Calculated properties

At the ωB97X-D3(BJ) level, gaseous In(tBu)3⁻ (doublet, anion of: tris(tert-butyl)indium) shows a net Hirshfeld charge on the In atom of 0.21 e, a Hirshfeld charge on each tert-butyl ligand of -0.40 e, a Hirshfeld spin density on In of 0.64 and a Hirshfeld spin population on each tert-butyl ligand of 0.12.